Computed values

r2SCAN run on Ta3W5Mo4 (C2/m), (111) surface finished: work function = 4.33 eV
PBEsol run on Heusler SnHfPd2(111) slab (#225) finished: work function = 4.73 eV
r2SCAN run on MgRh2Ga (P63/mmc), (10-10) surface finished: work function = 4.22 eV
r2SCAN run on PbLaGe(151) slab (#63) finished: work function = 3.16 eV
r2SCAN run on Ti2GeSeS4(10-2) slab (#11) finished: work function = 5.08 eV
r2SCAN run on LuHf2B6 (R-3m), (10-12) surface finished: work function = 3.68 eV
PBEsol run on C49 TiSi2(101) slab finished: work function = 4.23 eV; vs experiment: TiSi2 (Fddd): work function = 3.95 eV
r2SCAN run on SnAu4Pd5(100) slab (#83) finished: work function = 4.77 eV
PBEsol run on Y4Sb3O(111) slab (#129) finished: work function = 3.69 eV
r2SCAN run on rock salt YP(100) slab finished: work function = 4.05 eV
r2SCAN run on PdCu6O8(100) slab (#71) finished: work function = 5.13 eV
r2SCAN run on Hf2N(011) slab (#58) finished: work function = 3.17 eV
r2SCAN run on Al3CuSc2(02-21) slab (#166) finished: work function = 3.86 eV
r2SCAN run on Pt4Si(114) slab (#141) finished: work function = 5.30 eV
r2SCAN run on BeB2(0001) slab (#164) finished: work function = 5.26 eV
r2SCAN run on SrRu2O4 (P21/m), (001) surface finished: work function = 4.73 eV
r2SCAN run on NiSc3(101) slab (#62), non-spin-polarized finished: work function = 3.08 eV
r2SCAN run on GaNbMn2(010) slab (#63) finished: work function = 4.46 eV
r2SCAN run on Pd2NiSi3(013) slab (#62), non-spin-polarized finished: work function = 4.79 eV
r2SCAN run on Co2Fe3B2(061) slab (#65) finished: work function = 4.79 eV
r2SCAN run on Sn2Pd3Rh5(0001) slab (#166) finished: work function = 4.74 eV
r2SCAN run on Ni5Pd3 (R-3m), (01-12) surface finished: work function = 4.82 eV
PBEsol run on Ta4SrC4(110) slab (#87) finished: work function = 2.15 eV
r2SCAN run on IrZr2(301) slab (#140) finished: work function = 3.64 eV